First-principles data

oxygen vacancy near the a-SiO2/a-InGaZnO4 interface (model 2), 1.3 Å into the amorphous InGaZnO4 from interface 2, total charge +1, reaction: H in the O vacancy → the vacancy + H on a nearby anion | HISS + transition-state theory with a kT/h prefactor (remark: one path at one site in one model; not checked against measurements) | log10 of the ZPE-corrected forward rate constant in s⁻¹ at 125 °C -3.0 | log10 of the ZPE-corrected forward rate constant in s⁻¹ at 400 °C 3.8